## a-InGaZnO4, Ga atom (bonded to 4 O; 3.52 Å from the defect) at interstitial H (charge +1; as a hydroxyl; nearest metals Zn at 2.5 Å, Ga at 2.5 Å, In at 2.6 Å, In at 3.4 Å and In at 3.4 Å)
r2SCAN meta-GGA results
remark: not checked against measurements; a learned potential made the glass; without the cell's charged background, about 0.2 eV higher per unit of positive charge; with the core hole its sign may differ
initial-state Ga 1s binding-energy shift (relative to its element's mean in the defect-free film): 0.18 eV
initial-state Ga 1s binding-energy shift (relative to the same atom without the defect): 0.11 eV

## a-InGaZnO (In:Ga:Zn = 1:2:1), Ga atom (bonded to 5 O; to 4 O without the defect; 3.26 Å from the defect) at an O vacancy (charge +2; the missing O was bonded to 3 Ga; nearest metals Ga at 2.5 Å, Ga at 2.7 Å, Ga at 3.3 Å, Zn at 3.3 Å and Zn at 3.4 Å)
r2SCAN meta-GGA results
remark: not checked against measurements; a learned potential made the glass; includes a lasting rearrangement of the glass; without the cell's charged background, about 0.2 eV higher per unit of positive charge; with the core hole its sign may differ
initial-state Ga 1s binding-energy shift (relative to its element's mean in the defect-free film): 0.25 eV
initial-state Ga 1s binding-energy shift (relative to the same atom without the defect): 0.02 eV

## a-InGaZnO (In:Ga:Zn = 2:3:1), Ga atom (bonded to 4 O; 3.01 Å from the defect) at an O vacancy holding two H (charge +2; as one H on metal and a hydroxyl; the missing O was bonded to 2 In, 1 Ga and 1 Zn; nearest metals Ga at 1.8 Å, In at 2.2 Å, Zn at 2.5 Å, In at 2.5 Å and In at 3.6 Å)
r2SCAN meta-GGA results
remark: not checked against measurements; a learned potential made the glass; without the cell's charged background, about 0.2 eV higher per unit of positive charge; with the core hole its sign may differ
initial-state Ga 1s binding-energy shift (relative to its element's mean in the defect-free film): -0.01 eV
initial-state Ga 1s binding-energy shift (relative to the same atom without the defect): 0.14 eV

## amorphous ternary oxide containing gallium and zinc in a mole ratio of 1 to 1, Ga atom (bonded to 4 O; 3.87 Å from the defect) at an O vacancy (charge 0; the missing O was bonded to 2 Ga and 1 Zn; nearest metals Zn at 1.6 Å, Ga at 1.6 Å, Ga at 2.7 Å, Zn at 3.7 Å and Ga at 3.7 Å)
r2SCAN meta-GGA results
remark: not checked against measurements; a learned potential made the glass; with the core hole its sign may differ
initial-state Ga 1s binding-energy shift (relative to its element's mean in the defect-free film): -0.47 eV
initial-state Ga 1s binding-energy shift (relative to the same atom without the defect): -0.08 eV

## a-Ga2O3, Ga atom (bonded to 5 O; 3.74 Å from the defect) at interstitial H (charge -1; as H on metal; nearest metals Ga at 1.6 Å, Ga at 2.2 Å, Ga at 2.5 Å, Ga at 2.6 Å and Ga at 3.2 Å)
r2SCAN meta-GGA results
remark: not checked against measurements; a learned potential made the glass; usually not the lowest form at this charge; includes a lasting rearrangement of the glass; without the cell's charged background, about 0.2 eV higher per unit of positive charge; with the core hole its sign may differ
initial-state Ga 1s binding-energy shift (relative to its element's mean in the defect-free film): 0.02 eV
initial-state Ga 1s binding-energy shift (relative to the same atom without the defect): -0.13 eV

## a-InGaZnO (In:Ga:Zn = 2:1:2), Ga atom (neighbours O at 1.84, 1.85, 1.88 and 1.90 Å; nearest metal Zn at 2.89 Å; 3.3 Å from the defect) at an O vacancy (charge +2; the missing O was bonded to 2 In, 1 Ga and 1 Zn; nearest metals Zn at 1.9 Å, Ga at 2.0 Å, In at 2.4 Å, In at 2.6 Å and Ga at 3.3 Å)
r2SCAN meta-GGA results
remark: not checked against measurements; a learned potential made the glass; without the cell's charged background, about 0.2 eV higher per unit of positive charge; with the core hole its sign may differ
initial-state Ga 1s binding-energy shift (relative to its element's mean in the defect-free film): 0.39 eV
initial-state Ga 1s binding-energy shift (relative to the same atom without the defect): 0.65 eV

## amorphous In-Ga oxide (In:Ga = 1:2), Ga atom (bonded to 5 O; 3.97 Å from the defect) at an O vacancy holding one H (charge -1; as H on metal; the missing O was bonded to 4 Ga; nearest metals Ga at 1.7 Å, Ga at 2.0 Å, Ga at 2.2 Å, Ga at 2.2 Å and Ga at 3.3 Å)
r2SCAN meta-GGA results
remark: not checked against measurements; a learned potential made the glass; it may ionize in a larger cell; metals trap two of the electrons, and in HSE06 such forms are almost never as stable as charge +1; without the cell's charged background, about 0.2 eV higher per unit of positive charge; with the core hole its sign may differ
initial-state Ga 1s binding-energy shift (relative to its element's mean in the defect-free film): 0.04 eV
initial-state Ga 1s binding-energy shift (relative to the same atom without the defect): -0.07 eV

## amorphous ternary oxide containing gallium and zinc in a mole ratio of 2 to 1, Ga atom (bonded to 4 O; 2.42 Å from the defect) at an O vacancy (charge 0; the missing O was bonded to 3 Ga; nearest metals Ga at 1.6 Å, Ga at 1.7 Å, Ga at 2.4 Å, Ga at 2.8 Å and Zn at 3.1 Å)
r2SCAN meta-GGA results
remark: not checked against measurements; a learned potential made the glass; includes a lasting rearrangement of the glass; with the core hole its sign may differ
initial-state Ga 1s binding-energy shift (relative to its element's mean in the defect-free film): -0.39 eV
initial-state Ga 1s binding-energy shift (relative to the same atom without the defect): -0.04 eV

## amorphous ternary oxide containing indium and gallium in a mole ratio of 1 to 1, Ga atom (bonded to 4 O; 2.85 Å from the defect) at interstitial H (charge +1; as a hydroxyl; nearest metals Ga at 2.3 Å, Ga at 2.3 Å, Ga at 2.5 Å, Ga at 2.9 Å and In at 3.2 Å)
r2SCAN meta-GGA results
remark: not checked against measurements; a learned potential made the glass; without the cell's charged background, about 0.2 eV higher per unit of positive charge; with the core hole its sign may differ
initial-state Ga 1s binding-energy shift (relative to its element's mean in the defect-free film): 0.09 eV
initial-state Ga 1s binding-energy shift (relative to the same atom without the defect): 0.36 eV

## amorphous ternary oxide containing gallium and zinc in a mole ratio of 1 to 2, Ga atom (neighbours O at 1.87, 1.88 and 1.91 Å; H at 1.52 Å; nearest metal Ga at 3.01 Å; 1.52 Å from the defect) at interstitial H (charge -1; as H on metal; nearest metals Ga at 1.5 Å, Zn at 2.2 Å, Zn at 2.3 Å, Zn at 2.9 Å and Zn at 3.4 Å)
r2SCAN meta-GGA results
remark: not checked against measurements; a learned potential made the glass; usually not the lowest form at this charge; without the cell's charged background, about 0.2 eV higher per unit of positive charge; with the core hole its sign may differ
initial-state Ga 1s binding-energy shift (relative to its element's mean in the defect-free film): -0.01 eV
initial-state Ga 1s binding-energy shift (relative to the same atom without the defect): -0.34 eV

## amorphous In-Ga-Zn oxide (In:Ga:Zn = 5:1:6), Ga atom (bonded to 5 O; 4.00 Å from the defect) at an O vacancy holding two H (charge +2; as one H on metal and a hydroxyl; the missing O was bonded to 1 In and 3 Zn; nearest metals Zn at 1.8 Å, In at 2.0 Å, Zn at 2.4 Å, Zn at 2.4 Å and In at 3.6 Å)
r2SCAN meta-GGA results
remark: not checked against measurements; a learned potential made the glass; includes a lasting rearrangement of the glass; without the cell's charged background, about 0.2 eV higher per unit of positive charge; with the core hole its sign may differ
initial-state Ga 1s binding-energy shift (relative to its element's mean in the defect-free film): 0.11 eV
initial-state Ga 1s binding-energy shift (relative to the same atom without the defect): 0.07 eV

## a-InGaZnO (In:Ga:Zn = 4:1:1), Ga atom (bonded to 4 O; 2.37 Å from the defect) at interstitial H (charge -1; as a hydroxyl; nearest metals Ga at 2.4 Å, In at 2.6 Å, In at 2.7 Å, In at 2.8 Å and In at 3.2 Å)
r2SCAN meta-GGA results
remark: not checked against measurements; a learned potential made the glass; metals trap two of the electrons, and in HSE06 such forms are almost never as stable as charge +1; includes a lasting rearrangement of the glass; without the cell's charged background, about 0.2 eV higher per unit of positive charge; with the core hole its sign may differ
initial-state Ga 1s binding-energy shift (relative to its element's mean in the defect-free film): 0.25 eV
initial-state Ga 1s binding-energy shift (relative to the same atom without the defect): 0.36 eV

## amorphous In-Ga oxide (In:Ga = 1:5), Ga atom (bonded to 5 O; 2.39 Å from the defect) at an O vacancy holding two H (charge +2; as one H on metal and a hydroxyl; the missing O was bonded to 1 In and 3 Ga; nearest metals Ga at 1.9 Å, Ga at 2.2 Å, Ga at 2.3 Å, In at 2.5 Å and Ga at 3.6 Å)
r2SCAN meta-GGA results
remark: not checked against measurements; a learned potential made the glass; without the cell's charged background, about 0.2 eV higher per unit of positive charge; with the core hole its sign may differ
initial-state Ga 1s binding-energy shift (relative to its element's mean in the defect-free film): 0.47 eV
initial-state Ga 1s binding-energy shift (relative to the same atom without the defect): 0.34 eV

## a-InGaZnO (In:Ga:Zn = 3:1:2), Ga atom (bonded to 4 O; 2.84 Å from the defect) at an O vacancy holding one H (charge +1; as H on metal; the missing O was bonded to 3 In and 1 Ga; nearest metals In at 2.0 Å, In at 2.2 Å, In at 2.3 Å, Ga at 2.8 Å and Zn at 3.2 Å)
r2SCAN meta-GGA results
remark: not checked against measurements; a learned potential made the glass; without the cell's charged background, about 0.2 eV higher per unit of positive charge; with the core hole its sign may differ
initial-state Ga 1s binding-energy shift (relative to its element's mean in the defect-free film): 0.10 eV
initial-state Ga 1s binding-energy shift (relative to the same atom without the defect): 0.06 eV

## amorphous In-Ga-Zn oxide (In:Ga:Zn = 1:1:2), Ga atom (neighbours O at 1.82, 1.82, 1.83 and 1.90 Å; nearest metal In at 2.90 Å), defect-free, quenched sample 4
r2SCAN meta-GGA results
remark: not checked against measurements; a learned potential made the glass
initial-state Ga 1s binding-energy shift (relative to its element's mean in the defect-free film): -0.36 eV

## a-InGaZnO (In:Ga:Zn = 1:3:6), Ga atom (bonded to 4 O; 3.54 Å from the defect) at an O vacancy (charge 0; the missing O was bonded to 1 In, 1 Ga and 1 Zn; nearest metals Ga at 1.7 Å, In at 1.8 Å, Zn at 2.5 Å, Zn at 3.3 Å and Zn at 3.5 Å)
r2SCAN meta-GGA results
remark: not checked against measurements; a learned potential made the glass; with the core hole its sign may differ
initial-state Ga 1s binding-energy shift (relative to its element's mean in the defect-free film): -0.39 eV
initial-state Ga 1s binding-energy shift (relative to the same atom without the defect): 0.10 eV